{"formula": "Tl2ZnBr3Cl", "sg": "P21/m, monoclinic", "xc": "r²SCAN shifted to the HSE06 gap+SOC", "long-wavelength refractive index": 2.07, "clamped-ion dielectric permittivity ε(∞)": 4.27, "RI at 589 nm": 2.15, "birefringence in the long-wavelength limit": 0.090, "Δn at 589 nm": 0.105, "Abbe's number": 17}
{"formula": "Ca2HoSbO6", "sg": "R3, rhombohedral", "xc": "r²SCAN shifted to the HSE06 gap", "long-wavelength refractive index": 1.86, "clamped-ion dielectric permittivity ε(∞)": 3.45, "RI at 589 nm": 1.89, "birefringence in the long-wavelength limit": 0.025, "Δn at 589 nm": 0.026, "Abbe's number": 46}
{"formula": "LaCu2PuO2Te2", "sg": "P4mm, tetragonal", "xc": "r²SCAN shifted to the HSE06 gap", "long-wavelength refractive index": 2.73, "clamped-ion dielectric permittivity ε(∞)": 7.46, "RI at 589 nm": 2.97, "birefringence in the long-wavelength limit": 0.048, "Δn at 589 nm": 0.283, "energy at which direct absorption first reaches 1 per micrometre [eV]": 1.93}
{"formula": "clinopyroxene SrMnGe2O6", "xc": "r²SCAN+U shifted to the HSE06 gap", "long-wavelength refractive index": 1.81, "clamped-ion dielectric permittivity ε(∞)": 3.28, "RI at 589 nm": 1.84, "birefringence in the long-wavelength limit": 0.050, "Δn at 589 nm": 0.054, "Abbe's number": 36}
{"formula": "Rb2CdPu3O12", "sg": "P1, triclinic", "xc": "r²SCAN shifted to the HSE06 gap", "long-wavelength refractive index": 2.08, "clamped-ion dielectric permittivity ε(∞)": 4.34, "RI at 589 nm": 2.26, "birefringence in the long-wavelength limit": 0.111, "Δn at 589 nm": 0.285, "energy at which direct absorption first reaches 1 per micrometre [eV]": 2.41}
{"formula": "Li5Ca9(BO3)7F2", "sg": "P1", "xc": "r²SCAN shifted to the HSE06 gap", "long-wavelength refractive index": 1.63, "clamped-ion dielectric permittivity ε(∞)": 2.66, "RI at 589 nm": 1.65, "birefringence in the long-wavelength limit": 0.045, "Δn at 589 nm": 0.047, "Abbe's number": 64}
{"formula": "TiNiIrAl", "sg": "F-43m", "xc": "r²SCAN shifted to the HSE06 gap", "long-wavelength refractive index": 5.68, "clamped-ion dielectric permittivity ε(∞)": 32.3, "RI at 589 nm": 2.23, "energy at which direct absorption first reaches 1 per micrometre [eV]": 1.38, "calculated onset energy in excess of the band gap E_g [eV]": 0.16, "energy at which direct absorption first reaches 10 per micrometre [eV]": 1.42}
{"formula": "K2AcNpO6", "sg": "P21/c, monoclinic", "xc": "r²SCAN shifted to the HSE06 gap", "long-wavelength refractive index": 1.97, "clamped-ion dielectric permittivity ε(∞)": 3.88, "RI at 589 nm": 2.03, "birefringence in the long-wavelength limit": 0.003, "Δn at 589 nm": 0.002, "Abbe's number": 21}